DFT results

Ti2Ni3 (space group C2/m), on the lattice of Ti2Pt3 | EAM (force field) (remark: without LO-TO splitting) | highest zone-center phonon frequency 242 cm⁻¹